DFT results

potassium scandium oxide KScO2 in No. 166, K interstitial (K_i) by DD-RSH-CAM (remark: further charges may be stable) => transition level above valence band (+1/0) 6.72 eV, transition level below conduction band (+1/0) 0.42 eV
magnesium zinc oxide Mg4ZnO5 in No. 12, (101)-oriented surface, top layer Mg4ZnO5, then Mg4ZnO5, from the bulk band edges by DFT-HSE06 => electron affinity 0.57 eV